DFT results

Formula	System	Method	Remark	¹¹⁵In C_Q [MHz]
amorphous InGaZnO4	In atom (bonded to 6 O; 2.97 Å from the defect) at interstitial H (charge -1; as a hydroxyl; nearest metals Zn at 2.5 Å, Ga at 2.6 Å, Ga at 2.6 Å, Zn at 2.7 Å and In at 3.0 Å)	HSE06 on r²SCAN geometries	such values missed their lab check, which had only other elements; a learned potential made the glass; it may ionize in a larger cell; metals trap two of the electrons, and in HSE06 such forms are almost never as stable as charge +1; includes a lasting rearrangement of the glass	196